We ran HSE06 ΔSCF on r2SCAN+rVV10 geometries on a surface Hf atom (bonded to 6 O, and to P of the adsorbate; 1.1 Å below the adsorbate-free surface's top heavy atom) beside intact adsorbed PH3 on clean m-HfO₂(1̄11) (coverage 0.76 per nm²) (remark: its lab check passed, but had no case like this; less sure for a transition metal in a compound) and found that its XPS chemical shift of Hf 4f7/2 from the substrate component is 0.22 eV.
We ran PBEsol ΔSCF on r2SCAN+rVV10 geometries on a Hf atom (bonded to O and 11 C, and to O of the surface) of intact adsorbed Hf(MeCp)2Me(OMe) on dried amorphous SiO₂ surface with strained, exposed Si and a free OH density of 1.4 nm⁻² (coverage 0.69 per nm²) (remark: not checked against measurements; one small patch, and a learned potential made the glass; the surface is metastable, as it has a lower form; less sure for a transition metal in a compound) and found that its core-level Hf 4f7/2 binding-energy shift (relative to Hf bonded to O and 11 C in gaseous Hf(MeCp)2Me(OMe)) is 0.45 eV.